Calculated properties

DD-PBE0 on HSE06 geometries gives the Vac(O) defect in hafnium zirconate (HfZrO₄) (Pc, No. 7) (polar orthorhombic phase, Hf and Zr in alternate (001) planes, charge -1, spin 1/2, on the O site with 2 Hf and 2 Zr at a mean 2.19 Å, about C1 symmetry, nucleus: Hf with 6 O at 2.05 to 2.21 Å, 3.26 Å from the atom with the most spin) (remark: hardly checked against measurements for such a metal; the isotropic part lacks core polarization) a ¹⁷⁷Hf isotropic hyperfine parameter a_iso of -7.48 MHz and an axial part (A∥ − A_iso)/2 of the ¹⁷⁷Hf hyperfine tensor of 3.83 MHz.
DFT-PBEsol predicts that tetragonal (P42/nmc) Hf0.5Zr0.5O2 with Te on 12.5% of the cation sites (stress-free, one quasi-random Hf14Zr14Te4O64 cell) (remark: not checked against measurements; the tetragonal cell is distorted, and is tetragonal only on average; the cell is held, and may deform if free) has a mean optical dielectric constant of 5.65.
transition-state theory on HSE06-D3(BJ)//r2SCAN+rVV10 predicts that the reaction [C4H7O2]* + HfCp(NMe2)3 → NMe2* + [C4H7O2]Hf(C5H5)(NMe2)2 (HfCp(NMe2)3 = (cyclopentadienyl)tris(dimethylamido)hafnium) at a full inhibitor layer of butanoic acid (bound by nPrCOOH + NH2* → C4H7O2* + NH3; 4.3 per nm²) on a-Si₃N₄ with an areal density of 4.3 per nm² for NH₂ and 4.3 per nm² for NH (1.16 nm² surface unit cell, gas-phase pressure of 10 Pa) (remark: not checked against measurements; from a constrained structure, not a true saddle; its edge-sharing tetrahedra may be unusually reactive; one patch of a glass that a learned potential made; the final products' energy is unknown; the slab has a lower form; with estimated vibrations) has a common logarithm of the net per-site reaction rate in s⁻¹ at 150 °C, competition from other reactions ignored of -78.7, a common logarithm of the net per-site reaction rate in s⁻¹ at 250 °C, competition from other reactions ignored of -64.5 and a common logarithm of the net per-site reaction rate in s⁻¹ at 350 °C, competition from other reactions ignored of -54.8.
DFT-r2SCAN gives a Zn atom (neighbours O at 1.91, 1.96 and 1.99 Å; H at 1.69 Å; nearest metal Zn at 2.87 Å; 1.69 Å from the defect) at interstitial H (charge -1; as H on metal; nearest metals Zn at 1.7 Å, Zn at 1.7 Å, Zn at 2.7 Å, In at 2.9 Å and Zn at 3.0 Å) in amorphous In-Ga-Zn oxide (In:Ga:Zn = 1:1:2) (remark: not checked against measurements; a learned potential made the glass; usually not the lowest form at this charge; without the cell's charged background, about 0.2 eV higher per unit of positive charge; with the core hole its sign may differ) a Zn 1s binding energy shift without final-state effects, relative to the Zn average in the defect-free film of 0.20 eV and a Zn 1s binding energy shift in the initial-state approximation, relative to the same atom without the defect of 0.40 eV.
r2SCAN-D4//ωB97X-D3(BJ) gives the reactant complex of the gas-phase reaction CH3C(O)OH + Si(CH3)(OSiH3)3 → CH4 + Si(OSiH3)3(OC(O)(CH3)) (singlet; second reactant: a molecular model of a methyl; surface modeled: a low-k organosilicate) (remark: not checked against measurements) a relative enthalpy at 298 K (vs. separated reactants) of -33.5 kJ/mol.
DFT-PBEsol gives atomic oxygen adsorbed on the (111) surface of metallic rhodium (Rh) (Fm-3m, No. 225) (hcp-bound O at the foot of the A step (2 Rh_terrace, 1 Rh_foot), unreconstructed (557) vicinal with 13.1 Å wide terraces, step coverage 1 O per 8.0 Å) (remark: not checked against measurements; on a coarse k-mesh; may be a saddle) an energy relative to the most stable step site of 0.50 eV.
PBEsol + Boltzmann transport with a constant mean free path predicts that YAl (Pm-3m) (r2SCAN structure) (remark: not checked against measurements) has a Δρ_⊥/ρ_0 (orbital, averaged over three axes, Bλ = 100 T·nm) of 0.66 %, a Δρ_⊥/ρ_0 (orbital, averaged over three axes, Bλ = 1000 T·nm) of 40 %, a longitudinal Lorentz-force magnetoresistance Δρ/ρ_0 (three-axis mean, B × mean free path = 100 T nm) of 0.080 % and a longitudinal Lorentz-force magnetoresistance Δρ/ρ_0 (three-axis mean, B × mean free path = 1000 T nm) of 1.5 %.
scalar-relativistic r2SCAN gives an isolated neutral Ti–Mo atom pair (lowest state found, positive when the dipole vector (− to +) points toward Mo) a dipole moment at a separation of 0.6 Å of -5.01 D, a dipole moment at a separation of 0.7 Å of -3.29 D, a dipole moment at a separation of 0.8 Å of -1.57 D, a dipole moment at a separation of 0.9 Å of 0.45 D, a dipole moment at a separation of 1 Å of 1.03 D and a dipole moment at a separation of 1.1 Å of 0.72 D.